Simulation summary

* InGaZnO4 in a low-density amorphous state at 4.75 g/cm³, O atom (bonded to 3 In at 2.08 to 2.12 Å), pristine, quenched model 6: HSE06 on r2SCAN geometries (remark: such values missed their lab check; a learned potential made the glass) C_Q (e²qQ/h) of ¹⁷O 3.61 MHz